| compound | system | functional | maximum restoring force on the departing fragment [eV/Å] | rise of the departing fragment at the peak restoring force [angstrom] |
|---|---|---|---|---|
| initially bare m-HfO₂(1̄11) in which O has been exchanged for S, 6.9 per nm² | recoil ejection of HfS from the surface, kick along the outward normal to the group HfS as a whole with ligands that it shared with its neighbours, which has 4 Hf-S and 1 S-Hf bonds to the surface and whose Hf lies 1.21 Å below the highest atom, 1.31 nm² cell at 0 K, one trajectory after a recoil of 16.34 eV, the departing fragment being the kicked atoms with any ligands that hung on them, less any that have broken away | r2SCAN molecular dynamics | 4.88 | 3.25 |